Calculated properties

TASK gives interstitial O near the interface of amorphous SiO2 on amorphous InGaZnO4 (3.7 Å into the amorphous InGaZnO4 from interface 1, bonded to 1 O at charge +2, bonded to 2 Ga + 1 In at charge -2) (remark: one site in one model; the glass itself may hold the carrier; includes a wider rearrangement of the stack; the defect moves or rebonds away from this site; not converged with the cell's size; its depth differs with its charge; the same calculation in HSE06 missed its lab check) an Et − Ev (+2/0), a-InGaZnO₄ of 0.91 eV and an Et − Ev (0/-2), a-InGaZnO₄ of 0.96 eV.